Computed values

| compound | symmetry | experiment | method | cohesive energy by diffusion Monte Carlo [eV per atom] |
|---|---|---|---|---|
| wurtzite BP | P63mc | BP (F-43m): cohesive energy = 5.1 eV per atom (heats of formation) | diffusion Monte Carlo on cohesion (with LDA's fixed nodes) | 5.16 |
| antifluorite Na2Te | - | cohesive energy = 2.52 eV per atom (heats of formation) | diffusion Monte Carlo on cohesion (with LDA's fixed nodes) | 2.69 |
| Sc2TeO6 | P321 | - | diffusion Monte Carlo on cohesion (with LDA's fixed nodes) | 5.62 |
| shirokshinite (Mg2NaKSi4O10F2) | - | - | diffusion Monte Carlo on cohesion (with LDA's fixed nodes) | 5.81 |